DFT results

Task: estimate the r²SCAN+rVV10 result for Sb2Po in P-3m1.
Answer: calculated energy band gap 0.00 eV